Calculated properties

* α-cristobalite SiO2(101) surface with 4.9 single silanol groups per nm², band of the wag of CH2 bonded to C and N (2 modes per cell) at the reacting site after the step O-H* + SiMe3(NC4H8) → O-SiMe2(NC4H8)* + CH4, cell area 1.6 nm²: PBEsol (remark: not checked against measurements; the product may have lower forms) IR intensity per cell from the dynamic dipole normal to the surface 39 km/mol